a-SiO2 with a surface OH coverage of 4.1 per nm², benzaldehyde adsorbed, lateral cell area: 1.45 nm² / r2SCAN+rVV10 (remark: not checked against measurements; one patch of a glass that a learned potential made; the slab has a lower form) / molecular adsorption energy (negative if bound): -1.34 eV
C6H6(ad) → cyclo-CCHCHCHCHCH(ad) + H(ad) on ruthenium (0001) / harmonic transition-state theory on r2SCAN+rVV10//rev-vdW-DF2 (remark: the same calculation in rev-vdW-DF2 missed its lab check on barriers) / log10 of the forward rate constant in s⁻¹ (200 °C): 5.0 / log10 of the forward rate constant in s⁻¹ (300 °C): 6.4 / log10 of the forward rate constant in s⁻¹ (400 °C): 7.4 / log10 of the backward rate constant in s⁻¹ (300 °C, per site at unit coverages): 8.0 / log10 of the reaction probability per collision from the gas (300 °C): 0.0
a-InGaZnO4, Zn atom (neighbours O at 1.90, 1.96 and 2.10 Å; H at 1.72 Å; nearest metal Zn at 2.94 Å; 1.72 Å from the defect) at an O vacancy holding one H (charge -1; as H on metal; the missing O was bonded to 3 In and 1 Zn; nearest metals In at 2.1 Å, Zn at 2.3 Å, In at 2.5 Å, In at 2.8 Å and Ga at 3.0 Å) / LAK ΔSCF on r2SCAN geometries (remark: not checked against measurements; a learned potential made the glass; it may ionize in a larger cell; metals trap two of the electrons, and in HSE06 such forms are almost never as stable as charge +1; includes a lasting rearrangement of the glass; without the cell's charged background, about 0.2 eV higher per unit of positive charge) / core-level Zn 2p binding-energy shift (relative to its element's mean in the defect-free film): 0.24 eV
unsupported 6-cation-layer (100) slab cleaved from ferroelectric o-Hf0.5Zr0.5O2 (Pca21), c-axis polarization, plane-by-plane Hf/Zr alternation, top and bottom each with 2 NH in place of O per 26 Å² cell / r2SCAN+rVV10 (remark: the same calculation in HSE06 missed its lab check; sensitive to the arrangement of H; the k-mesh can miss a band edge) / ionisation energy (from the bulk band edge, polarization's positive face): 5.82 eV / ionisation energy (from the bulk band edge, polarization's negative face): 5.99 eV
monoclinic hafnium(IV) oxide, Al on the Hf site (AlHf), spin magnetic moments of 1 and 0 μB in charge states 0 and -1, respectively / HISS + one-dimensional multiphonon theory with HSE06 coupling (remark: the same atoms are lower as another defect; the carrier changes its orbital on the way; the host also self-traps holes; from an extrapolated curve; near or past the s-wave limit, so it only shows fast capture; such values missed their lab check badly, and real capture can be far faster) / direct multiphonon capture cross-section at 300 K (hole capture at charge -1): 9.7e-13 cm²
the gas-phase ion-pair formation e⁻ + SbBr2(NH2) → SbBr(NH2)⁺ + Br⁻ + e⁻ / B2GP-PLYP-D3(BJ)//ωB97X-D3(BJ) (remark: not checked against measurements) / thermochemical threshold energy at 0 K: 6.83 eV
beta-Ga2O3 (space group C2/m), Al on Ga's site, charge 0, on the Ga site with 6 O at 1.94 to 2.07 Å, atom: Ga with 6 O at 1.93 to 2.09 Å, 3.0 Å from the defect / HSE06 ΔSCF on r2SCAN geometries (remark: such values missed their lab check, which had only other elements) / core-level Ga 2p binding-energy shift (relative to the same site in the perfect crystal): 0.03 eV / core-level Ga 2p binding-energy shift (relative to the mean over Ga's sites in the perfect crystal): -0.01 eV
(110)-oriented silicon with hydrogen surface termination outside the reaction site, band of the bend of GeH bonded to Ge and two Si (2 modes per cell) at the reacting site before the step Cl* + H* → HCl(g) (at two bonded surface atoms (Ge-Cl and Ge-H)), lateral cell size 1.3 nm² / rev-vdW-DF2 / harmonic wavenumber (intensity-weighted mean): 549 cm-1
hydrogen interstitial (H_i) in a-In-Ga-Zn-O with In:Ga:Zn = 2:1:3, site-averaged / HSE06 (relaxed in HSE06) + transition-state theory with r2SCAN prefactors (remark: a learned potential made the glass; not checked against measurements; only 10 of 28 sites gave a value; in r2SCAN it would probably ionise first at some sites; a larger cell would probably lower r2SCAN's barrier at most sites) / log10 of the lowest-barrier hop's rate per second (charge -1, from H on metal to a hydroxyl, at 100 °C): 0.4 / log10 of the lowest-barrier hop's rate per second (charge -1, from H on metal to a hydroxyl, at 250 °C): 4.1 / log10 of the lowest-barrier hop's rate per second (charge -1, from H on metal to a hydroxyl, at 400 °C): 6.1
otherwise H-covered Si0.5Ge0.5(001)-2×1, strained to the lattice of Si (−2.0%), reaction Cl* + H* → HCl(g) (recombinative desorption) at neighbouring atoms of two dimers in one row (Si-Cl and Ge-H), 2.36 nm² cell / HSE06-D3(BJ)//r2SCAN+rVV10 (remark: not checked against measurements; a state with two lone dangling bonds may have a lower, spin-polarized form; one random arrangement of the alloy) / reaction energy (to the separated products): 2.94 eV
iridium (space group Fm-3m), Ru_Ir at the 60° 1/2⟨110⟩ dislocation, dislocation with b = 1/2⟨110⟩ lying along ⟨110⟩ in the (111) slip plane, defect–image distance 8.1 Å along the line / PBEsol (remark: the same calculation in r2SCAN missed its lab check in other metals) / binding energy to the dislocation (positive if they attract): 0.08 eV
Al + Ar system (two neutral atoms in free space), interaction energy as a fraction of the bare internuclear repulsion, lowest state identified / scalar-relativistic r2SCAN (remark: not checked against measurements) / screening function (2.6 Å apart): 0.000233 / screening function (2.8 Å apart): 0.000127 / screening function (3 Å apart): 6.08e-05 / screening function (3.25 Å apart): 1.47e-05